Computed values

| compound | symmetry | method | result |
|---|---|---|---|
| ZnIrRhTi | F-43m, No. 216 | r2SCAN | V/N 13.9 A^3/atom |
| OsTiCaO6 | C2, No. 5 | r2SCAN | electron effective mass at 11° from the normal to the ab plane 11 mₑ; electron effective mass along the b axis 11 mₑ; effective mass mn* for electrons 11° away from the a axis 25 mₑ |